{"compound": "N dangling bond (backed by two Si) with S in place of the N near the interface of nitrided SiO2 on Si0.75Ge0.25(110) strained to Si", "system": "depth in Si0.75Ge0.25 = 0.2 Å, relative to interface 2", "method": "HISS", "remark": "one site in one model; shallow levels aren't counted", "stable charge across the gap of Si0.75Ge0.25 [e]": 0.00}